vdW-DF2 predicts that Mn2MoWPt2Ni2 (space group Fmmm) (remark: doubtful) has a density of states within about 0.4 eV of the Fermi level of 0.880 states/eV per atom, a spin polarisation near the Fermi level of -15.38 % and a largest spin moment on one atom of 1.554 μB.

vdW-DF2 gives a neutral vacant strontium site in SrAgAl6 (space group P4/mmm) (32-atom cell, chemical potentials of the pure elements) (remark: doubtful: it includes the strain energy of another functional's geometry) a formation energy of 2.03 eV.

PBEsol predicts that La2TeH4 (space group R-3m) has a formation energy of -0.92 eV per atom.

PET-OMat-S (machine-learned potential) predicts that BaAl2Sn2 (space group I4/mmm) has a formation energy of -0.30 eV per atom.